First-principles data

Formula  Space group  Case  Theory  N(E) within ~0.2 eV of EF [states/eV per atom]
Ga₂PdLi  Fm-3m  (110) face, 8.8 Å thick film  DFT (PBE)  0.361